Nb₃Co₄Ge₂Si₂ (Immm, orthorhombic) was studied in r²SCAN, where its compression modulus equals 218 GPa.